Calculated properties

With DFT (r2SCAN), we obtain for an O atom (bonded to 3 In and 1 Zn; 3.39 Å from the defect) at an O vacancy holding one H (charge +1; as H on metal; the missing O was bonded to 3 In; nearest metals In at 1.9 Å, In at 2.2 Å, In at 2.8 Å, In at 3.3 Å and In at 3.6 Å) in amorphous InGaZnO_x (In/Ga/Zn molar ratio 10/1/1) (remark: not checked against measurements; a learned potential made the glass; without the cell's charged background, about 0.2 eV higher per unit of positive charge; with the core hole its sign may differ) an initial-state O 1s binding-energy shift (relative to its element's mean in the defect-free film) of -0.16 eV and an initial-state O 1s binding-energy shift (relative to the same atom without the defect) of -0.08 eV.